Computed values

At the r2SCAN+rVV10 level, SiH4 adsorbed on bare hexagonal La2O3(0001) (adsorbed without dissociation, 0.83/nm²) shows a shortest H-La bond length between adsorbate and surface of 2.56 Å, a shortest Si-O bond length between adsorbate and surface of 1.81 Å and a largest change in Si-H bond length on adsorption of 0.060 Å.